## ordered Sn<sub>0.1</sub>Si<sub>0.9</sub> in I-4m2, #119
GFN1-xTB (tight binding) results
lowest optical phonon frequency at Γ (imaginary shown as negative): 53.93 1/cm

## ordered AlSb<sub>0.75</sub>As<sub>0.25</sub> in Amm2, #38, -0.8% (001) biaxial strain
DFT (PBE) results
lowest optical phonon frequency at Γ (imaginary shown as negative): 49.18 1/cm

## GeO<sub>4</sub>Te in Cmmm, #65
DFT (PBEsol) results
lowest optical phonon frequency at Γ (imaginary shown as negative): 70.10 1/cm

## ordered WGe<sub>0.5</sub>Si<sub>0.5</sub>Te<sub>4</sub> in Pmmm, #47
PET-OMAD-S (machine-learned potential) results
lowest optical phonon frequency at Γ (imaginary shown as negative): -61.28 1/cm

## CaLiPb<sub>2</sub> in F-43m, #216
DFT (PBEsol) results
lowest optical phonon frequency at Γ (imaginary shown as negative): 67.41 1/cm

## AlAuCu<sub>2</sub> in Fm-3m, #225, pressure: 7.5 GPa
DFT (PBE) results
lowest optical phonon frequency at Γ (imaginary shown as negative): 163.3 1/cm

## KCdBi in P4/nmm
DFT (PBEsol) results
lowest optical phonon frequency at Γ (imaginary shown as negative): 26.84 1/cm

## Ba<sub>2</sub>NbO<sub>6</sub>Sc in Fm-3m, #225, constrained to the Ba<sub>2</sub>YNbO<sub>6</sub> lattice
DFT (PBE) results
lowest optical phonon frequency at Γ (imaginary shown as negative): -71.03 1/cm
direction-averaged optical dielectric constant: 5.204
direction-averaged n(0): 2.281
signed birefringence (n<sub>ε</sub> − n<sub>ω</sub>): 0.000

## AlSb in R-3m
DFT (PBEsol) results
lowest optical phonon frequency at Γ (imaginary shown as negative): 60.54 1/cm

## rock-salt ScN in Fm-3m, +3% biaxial strain in the (001) plane, other dimensions held
DFT (PBEsol) results
lowest optical phonon frequency at Γ (imaginary shown as negative): 206.3 1/cm

## cubic O<sub>3</sub>PbTi in Pm-3m, #221, pressure: 16 GPa
DFT (PBEsol) results
lowest optical phonon frequency at Γ (imaginary shown as negative): -92.12 1/cm

## ordered In<sub>0.25</sub>Ga<sub>0.75</sub>Se<sub>0.75</sub>S<sub>0.25</sub> in P3m1, #156, +4.5% [1-100] uniaxial strain, lateral dimensions fixed
PBE+D3(BJ) results
lowest optical phonon frequency at Γ (imaginary shown as negative): 17.23 1/cm